{"formula": "Al_Ga-F complex near the a-HfO2/a-InGaZnO4 interface", "case": "a-InGaZnO4 side of interface 1, d = 1.0 Å", "xc": "hybrid DFT (HSE06)", "remark": "one site in one model; the passivant doesn't stay bonded at the defect; includes a wider rearrangement of the stack; not checked against measurements", "binding energy (positive if bound) relative to a free F atom (charge 0 before and after) [eV]": 2.04, "binding energy (positive if bound) relative to a free F atom (Fermi level at the VBM of amorphous InGaZnO4) [eV]": 4.46, "binding energy (positive if bound) relative to a free F atom (Fermi level at mid-gap of amorphous InGaZnO4) [eV]": 3.14}
{"formula": "O vacancy with added F near the interface of SiO2 on the polar faces of GaN", "case": "amorphous SiO2 on GaN(0001) (Ga face), interface no. 1, 1.2 Å from the interface into the SiO2", "xc": "DFT (r2SCAN)", "remark": "one site in one model; not checked against measurements", "binding energy (positive if bound) relative to a free F atom (charge +1 before and after) [eV]": 6.69, "binding energy (positive if bound) relative to a free F atom (charge 0 before and after) [eV]": 5.71, "binding energy (positive if bound) relative to a free F atom (Fermi level at the VBM of GaN) [eV]": 4.76, "binding energy (positive if bound) relative to a free F atom (Fermi level at mid-gap of GaN) [eV]": 5.94, "binding energy (positive if bound) relative to a free F atom (Fermi level at the CBM of GaN) [eV]": 5.73}
{"formula": "Si dangling bond (backed by three Si) with added F near the interface of HfO2/SiO2 on Si(001) (model 2)", "case": "0.8 Å into the silicon from its upper (001) interface with SiO2 (interface 1)", "xc": "DFT (r2SCAN)", "remark": "one site in one model; the site was built around H, so may be tight; a lower structure may be missing; not checked against measurements", "binding energy (positive if bound) relative to a free F atom (charge 0 before and after) [eV]": 5.82, "binding energy (positive if bound) relative to a free F atom (Fermi level at the VBM of Si) [eV]": 5.82, "binding energy (positive if bound) relative to a free F atom (Fermi level at mid-gap of Si) [eV]": 5.82, "binding energy (positive if bound) relative to a free F atom (Fermi level at the CBM of Si) [eV]": 5.62}
{"formula": "oxygen vacancy with an added fluorine atom near the interface of orthorhombic Hf0.5Zr0.5O2(100) deposited on amorphous SiO2", "case": "in orthorhombic Hf0.5Zr0.5O2, 0.7 Å from interface 1", "xc": "HISS", "remark": "one site in one model; a lower state of another sort isn't counted; not checked against measurements", "binding energy (positive if bound) relative to a free F atom (Fermi level at the VBM of orthorhombic Hf0.5Zr0.5O2) [eV]": 1.99, "binding energy (positive if bound) relative to a free F atom (Fermi level at mid-gap of orthorhombic Hf0.5Zr0.5O2) [eV]": 5.21}
{"formula": "V_O with added F near the a-La2O3/a-HfO2 interface", "case": "a-HfO2 side of interface 1, d = 0.5 Å", "xc": "HISS", "remark": "one site in one model; a lower structure may be missing; not checked against measurements", "binding energy (positive if bound) relative to a free F atom (Fermi level at the VBM of amorphous La2O3) [eV]": 2.92, "binding energy (positive if bound) relative to a free F atom (Fermi level at mid-gap of amorphous La2O3) [eV]": 5.60}
{"formula": "fluorine–nitrogen-vacancy complex in the vicinity of the Si(001)–Si3N4 interface", "case": "a-Si3N4 side of interface 1, d = 2.1 Å", "xc": "hybrid DFT (HSE06)", "remark": "one site in one model; includes a wider rearrangement of the stack; the defect moves or rebonds away from this site; not checked against measurements", "binding energy (positive if bound) relative to a free F atom (charge 0 before and after) [eV]": 7.63, "binding energy (positive if bound) relative to a free F atom (Fermi level at the CBM of Si) [eV]": 7.63}
{"formula": "interfacial N dangling bond backed by three Ga, with F added, in Al2O3/GaN(0001)", "case": "depth 1.3 Å in the GaN, N-polar (000-1) face against Al2O3, interface 2", "xc": "HISS", "remark": "one site in one model; the site was built around H, so may be tight; a lower structure may be missing; the passivant doesn't stay bonded at the defect; the defect moves or rebonds away from this site; not checked against measurements", "binding energy (positive if bound) relative to a free F atom (charge -1 before and after) [eV]": 2.67, "binding energy (positive if bound) relative to a free F atom (Fermi level at mid-gap of GaN) [eV]": 2.67}
{"formula": "an O vacancy with added F near the interface of amorphous Al2O3 on SnO(001)", "case": "2.7 Å into the SnO from interface 1", "xc": "HSE06+D3(BJ)", "remark": "one site in one model; includes a wider rearrangement of the stack; a lower state of another sort isn't counted; not checked against measurements", "binding energy (positive if bound) relative to a free F atom (Fermi level at the VBM of SnO) [eV]": 3.44, "binding energy (positive if bound) relative to a free F atom (Fermi level at mid-gap of SnO) [eV]": 3.56, "binding energy (positive if bound) relative to a free F atom (Fermi level at the CBM of SnO) [eV]": 3.68}